DFT results

Formula & Space group & Method & Remark & Highest Γ-point phonon frequency [cm-1] \\
\hline
tetragonal ruthenium gallium phosphide Ru2GaP & P4/mmm & DFT-PBEsol & without LO-TO splitting & 396 \\